C15H11BrO3S (P-1) / r²SCAN+rVV10 / C–H nearest-neighbor distance 1.08 Å / nearest-neighbour C–C distance 1.37 Å / C–O nearest-neighbor distance 1.37 Å / O–S nearest-neighbor distance 1.44 Å / C–Br nearest-neighbor distance 1.86 Å
CoFeNpP2 (I-4m2) / DFT-r2SCAN / Co–P nearest-neighbor distance 2.18 Å / Fe–P nearest-neighbor distance 2.18 Å / Np–P nearest-neighbor distance 3.03 Å
Ba2PrWO6 (C2/m) / r²SCAN+U / W–O nearest-neighbor distance 1.92 Å / Pr–O nearest-neighbor distance 2.36 Å / Ba–O nearest-neighbor distance 2.75 Å
SrZnCoP2O8 (P-1) / r²SCAN+U / P–O nearest-neighbor distance 1.51 Å / Zn–O nearest-neighbor distance 1.93 Å / Co–O nearest-neighbor distance 2.02 Å / Sr–O nearest-neighbor distance 2.53 Å
C15 LuFe2 (Fd-3m) / DFT-r2SCAN / nearest-neighbour Fe–Fe distance 2.55 Å / Lu–Fe nearest-neighbor distance 2.99 Å
FeCs2Br4 (P-1) / r²SCAN+U+rVV10 / Fe–Br nearest-neighbor distance 2.44 Å / Cs–Br nearest-neighbor distance 3.53 Å
Pt4Ca2Ge3As (P-4m2) / DFT-r2SCAN / Pt–Ge nearest-neighbor distance 2.45 Å / Pt–As nearest-neighbor distance 2.52 Å / Ca–Ge nearest-neighbor distance 3.28 Å
AcSr2NaO4 (P2/m) / DFT-r2SCAN / Ac–O nearest-neighbor distance 2.49 Å / Sr–O nearest-neighbor distance 2.52 Å / Na–O nearest-neighbor distance 2.53 Å
VOF2 (C2) / r²SCAN+U / V–O nearest-neighbor distance 1.61 Å / V–F nearest-neighbor distance 1.92 Å
Na2Ta2(P2O7)3 (P63/m) / DFT-r2SCAN / P–O nearest-neighbor distance 1.47 Å / Ta–O nearest-neighbor distance 1.96 Å / Na–O nearest-neighbor distance 2.34 Å
Au8Mg (I4/mmm) / DFT-r2SCAN / nearest-neighbour Au–Au distance 2.85 Å / Mg–Au nearest-neighbor distance 2.88 Å
Ti3ON3 (I-43m) / DFT-r2SCAN / Ti–O nearest-neighbor distance 1.93 Å / Ti–N nearest-neighbor distance 2.04 Å